Computed values

| Compound | Space group | Theory | Remark | Result |
|---|---|---|---|---|
| triclinic C₈H₇NO₄S | P1̄, triclinic | r2SCAN+rVV10 | - | bulk modulus K 15 GPa |
| hexagonal FeIr₅ | P6̄2m, hexagonal | DFT (r2SCAN) | - | Bader volume averaged over Fe sites 9.2 Å³; Bader volume averaged over Ir sites 14.9 Å³ |
| Ru2MnAl | P4/mmm | DFT (r2SCAN) | - | E_form -0.46 eV/atom |
| rhombohedral MnS₆Ti₃ | R3̄, rhombohedral | DFT (r2SCAN) | - | bulk modulus K 57 GPa |
| monoclinic AuPd₄Pt₃ | C2/m, monoclinic | DFT (r2SCAN) | - | magnetisation μ0M 0.22 T; spin polarization P at the Fermi energy -41 % |
| orthorhombic GeNi₂Si | Pmc2₁, orthorhombic | DFT (r2SCAN) | metallic, and in good metals electrons carry most of the heat | electron thermal conductivity ke at room temperature (WF law) 74 W/(m K); ratio of bulk to shear moduli (K/G) 2.04; P-wave velocity VP 6.15 km/s; transverse sound velocity 3.35 km/s; Debye-averaged speed of sound 3.73 km/s; Debye temperature TD 478 K; minimum phonon thermal conductivity 1.3 W/(m K) |
| monoclinic Ag₆SnZn₅ | P2/m, monoclinic | DFT (r2SCAN) | - | optical reflectivity R at 450 nm 71 %; optical reflectivity R at 550 nm 74 %; optical reflectivity R at 633 nm 78 %; optical reflectivity R at 650 nm 78 % |
| tetragonal Ba₄BiNSb | I4mm, tetragonal | r2SCAN+rVV10 | - | D(EF) 0.45 per eV per atom |
| Mg3Au3Ga8 | Immm | DFT (r2SCAN) | - | interband imaginary permittivity ε″ at 3 eV 18; interband imaginary permittivity ε″ at 5 eV 4.1 |
| monoclinic CCrKO₇P | P2₁, monoclinic | r2SCAN+U | - | electron effective mass 7.70 mₑ |
| tetragonal Al₃Au₄InSr₂ | P4̄m2, tetragonal | DFT (r2SCAN) | - | cell volume per atom 22.1 Å3/atom |
| BaMgAsH | P3m1 | DFT (r2SCAN) | - | E_form -1.00 eV/atom |